Calculated properties

At the r2SCAN meta-GGA level, GaCr(BO3)2 in R-3 shows a D_calc of 4.61 g/cm3, an E_hull (compound itself excluded from the hull) of 1 meV per atom and a cohesion energy of 6.01 eV per atom.
According to r2SCAN+rVV10, ZnGa4Sb4Te in P1 has an average volume per atom of 28 Å³ per atom.
At the r2SCAN+U level, Tm9Cr3Sb4O28 in P2 (remark: 4f moments left out; the magnetic order is undecided) shows a maximum local magnetic moment of 2.43 Bohr magnetons, a saturation magnetisation μ_0M_s of 0.20 T and an E(lowest non-FM order) − E(FM) of 0.0 meV per magnetic atom.
At the r2SCAN meta-GGA level, Mg3Ta3Au4 in P4/mmm shows an average volume per atom of 18 Å³ per atom.